Within r²SCAN, the (010) surface of Pb3SnSe4 (C2/m) (6.4 Å film) is found to have a workfunction of 3.86 eV.
Within LDA, a (110) film of Pt3Pd2 (about 8 Å thick ({100} on the underlying cubic axes)) is found to have a workfunction of 5.73 eV.
The (110) surface of MnAu2Ga (Fm-3m) (4.5 Å film) was studied in WC, where its workfunction equals 4.65 eV.
A slab cut parallel to the (001) plane of Mg2Pd4Sn3 (about 9 Å thick ({0001} on the underlying hexagonal axes), with Si for the outermost Sn) was studied in optB88-vdW, where its workfunction equals 5.06 eV.